DFT results

orthorhombic GaSBr (Pmmn) by PBE+D3(BJ) -> computed maximum gap around the Fermi energy 1.391 eV, computed highest occupied to lowest unoccupied eigenvalue gap 1.391 eV
Sc3AlN4 (Pmmm), under +0.75% of biaxial strain in the (100) plane ({110} on the underlying cubic axes) by r²SCAN -> computed maximum gap around the Fermi energy 0.699 eV, computed highest occupied to lowest unoccupied eigenvalue gap 0.699 eV